Computed values

crystal; symmetry; functional; total magnetic moment per atom [Bohr magnetons per atom]
EuBiW2O9; Pnma; r²SCAN; 0.46